Compound; Symmetry; Case; Functional; Remark; Result
MoFe₅; C2/m, No. 12; -; DFT-r2SCAN; doubtful; formation enthalpy 0.08 eV atom⁻¹
Al₃AsSb₂; P3m1, No. 156; under 1 GPa; DD-PBE0; -; theoretical minimum direct band gap 0.884 eV
Pb3CdSSe3; Imm2; -1% biaxial strain in the (001) plane; DFT-HSE06; -; theoretical band-gap energy 1.28 eV
TaPtAl; I4mm, No. 107; -; DFT-r2SCAN; -; formation enthalpy -0.73 eV atom⁻¹
Pd₂CuSn₄; R3̄m, No. 166; under 2 GPa; DFT-PBEsol; -; density of states N(E) averaged over approximately EF ± 0.2 eV 0.356 states/eV per atom
ZrWB₄; Immm, No. 71; -; PBEsol+SOC; -; density of states N(E) averaged over approximately EF ± 0.2 eV 0.275 states/eV per atom
InS; R3m; -3.6% biaxial strain in the (0001) plane, other dimensions held; rev-vdW-DF2; -; "ΔE vs. the undeformed cell 23.76 meV per atom; half-trace of the in-plane stress tensor (compression negative) -4.147 GPa"
NiPt₂Co; P4/mmm, No. 123; -; DFT-HSE06; -; V/N 13.7 Å³/atom
Na₂YSbS₄; P2/m, No. 10; -; DFT-PBEsol; -; theoretical minimum direct band gap 1.642 eV
Ca₂MgNSb; P4/mmm, No. 123; -; vdW-DF; -; V/N 21.8 Å³/atom
Pt3In2Te2; R-3m; -; SevenNet-0 (machine-learned potential); without LO-TO splitting; highest phonon wavenumber at q = 0 (without LO–TO splitting) 186 cm⁻¹
MgLa₂Y; P4mm, No. 99; -; SOGGA; -; formation enthalpy -0.04 eV atom⁻¹
Sn₂Pb₃Se₂Te₃; R3m, No. 160; uniaxially strained by -2.4% along [11̄00], zero transverse strain; DFT-PBEsol; without LO-TO splitting; highest phonon wavenumber at q = 0 (without LO–TO splitting) 147 cm⁻¹
In2PSb; C2/m; -; BEEF-vdW; -; "isotropic aggregate VS 1.723 km s⁻¹; elastic Debye temperature θD 195.2 K"
Sr4CdHgAs4; Cm; +0.5% biaxial strain in the (001) plane; DFT-HSE06; -; "maximum first-shell Cd–neighbour separation r_max 2.889 angstrom; εzz (z normal to the (001) plane) -0.495 %"
HfRuCuSi₂; I4̄m2, No. 119; +2.25% biaxial strain parallel to (001); DFT-r2SCAN; -; εzz (z normal to the (001) plane) -2.159 %
Cs₂KMoBrF₅; I4mm, No. 107; -1.5% biaxial strain parallel to (001); DFT (LDA); -; magnetization M 0.30 Bohr magnetons per atom
CsRbNa₂ZrTiO₆; Amm2, No. 38; -; MACE-MPA-0 (machine-learned potential); -; V/N 17.2 Å³/atom
Ti₄V₂CN; P3̄m1, No. 164; -; MACE-MPA-0 (machine-learned potential); -; lowest optical-branch frequency at the BZ center (negative for an imaginary mode) -44.70 cm⁻¹
AlGa₂As₂Sb; P3m1, No. 156; -; PET-OMat-S (machine-learned potential); -; V/N 26.0 Å³/atom
ScPbIO₆; P312, No. 149; -; DFT-r2SCAN; -; theoretical band-gap energy 2.44 eV
Ca₂AlBiO₆; R3, No. 146; -; DFT (LDA); doubtful: it includes the strain energy of another functional's geometry; formation enthalpy -2.70 eV atom⁻¹
Na2ClBr; P4/mmm; -; DFT-PBEsol; -; static relative permittivity 6.9
ZnPdAu6; I4/mmm; -; MS0; -; V/N 16.1 Å³/atom
GaAlSe₃; Cmc2₁, No. 36; -; r2SCAN+D4; doubtful: it includes the strain energy of another functional's geometry; formation enthalpy -0.83 eV atom⁻¹
LaNiP; I4₁md, No. 109; -; DFT-HSE06; without LO-TO splitting; highest phonon wavenumber at q = 0 (without LO–TO splitting) 319 cm⁻¹
Mg₄RhCu; I422, No. 97; +6.75% shear, axes [110] and [001]; DFT (LDA); -; density of states N(E) averaged over approximately EF ± 0.2 eV 0.274 states/eV per atom
Ba₄SbP; Cmcm, No. 63; -; DFT-r2SCAN; doubtful: the cell and its end members may not have kept one structure; formation energy referenced to the I4/mmm phases of Ba₂Sb and Ba₂P 27.23 meV per atom
Pb₂In₂STe₄; R3m, No. 160; -; r2SCAN+rVV10; -; formation enthalpy -0.42 eV atom⁻¹
BaZn₃O₄; Cmmm, No. 65; -; N12; -; V/N 15.4 Å³/atom
Pb4CdS3Se2; R3m; -; DFT-PBEsol; -; theoretical band-gap energy 0.35 eV
ZrTi₂Se₆; R3̄, No. 148; +3% biaxial strain parallel to (0001); rVV10; -; theoretical band-gap energy 0.00 eV